First-principles data

[r2SCAN on r2SCAN+rVV10 geometries] amorphous sp²-BN, one Ar atom, most stable location in one simulation box, center-to-nearest-atom distance in undisturbed glass: 2.85 Å, shortest contact: Ar···B 3.09 Å (remark: not checked against measurements; the glass is a bond-switching model; bonds of the glass change; counted from a lower form of the glass): E(host + dissolved gas) − E(host) − E(free gas) = 0.04 eV
[optB86b-vdW on r2SCAN geometries] TiC (space group Fm-3m), Ni on C's site, rich limits set by the pure elements or spontaneous vacancies, ignoring other compounds (remark: not checked against measurements): E_sol(Ni), Ti-rich, μ_Ni = E_bulk(Ni) = 2.56 eV, E_sol(Ni), C-rich, μ_Ni = E_bulk(Ni) = 3.42 eV
[RPBE on rescaled r2SCAN geometries] Ru (space group P6_3/mmc), bound vacancy–oxygen pair, O neighboring 3 Ru, incl. vacancy formation, μ_O from O2(g) (remark: not checked against measurements): solution energy without ZPE correction = 1.70 eV, heat of solution with the ZPE correction calculated in r2SCAN = 1.74 eV
[r²SCAN] an extra Cu atom in amorphous La2Hf2O7, charge 0, mean over cells' lowest sites (remark: not checked against measurements; a learned potential made the glass; charge or spin leaves the guest in some cells): heat of solution relative to bulk Cu = 2.37 eV, incorporation energy relative to an isolated Cu atom = -1.53 eV
[optB86b-vdW on r2SCAN geometries] NiSi (space group Pnma), silicon-site aluminum, rich limits from the elemental reference phases or the onset of spontaneous vacancy formation, neglecting secondary compound phases (remark: not checked against measurements): E_sol(Al), Ni-rich, μ_Al = E_bulk(Al) = -1.16 eV, E_sol(Al), Si-rich, μ_Al = E_bulk(Al) = -0.18 eV
[PBEsol on r2SCAN geometries] amorphous Si2N2O with one added Cu atom, charge state 0, averaged over the lowest-energy site in each cell (remark: not checked against measurements; a learned potential made the glass; charge or spin leaves the guest in some cells; an electronic state is unsure; the guest binds to a flaw of the glass in some cells): heat of solution relative to bulk Cu = 2.01 eV, incorporation energy relative to an isolated Cu atom = -2.06 eV
[r2SCAN+rVV10 on r2SCAN geometries] one Mo atom inserted into a silicon-rich a-SiN:H network containing 13% hydrogen, net charge +3, Fermi energy at midgap, cell average over ground-state sites (remark: not checked against measurements; the glass is a bond-switching model; charge or spin leaves the guest in some cells; an electronic state is unsure): heat of solution relative to bulk Mo = 5.50 eV, incorporation energy relative to an isolated Mo atom = -0.48 eV
[PBEsol on rescaled r2SCAN geometries] RuAl (space group Pm-3m), F at a vacancy trap on the Ru sublattice, 2 Al and 2 Ru around F, counting Ru vacancy formation relative to pure Ru, F supplied by HF with loss of H2 (remark: not checked against measurements): solution energy without ZPE correction = 2.65 eV, heat of solution with the ZPE correction calculated in r2SCAN = 2.58 eV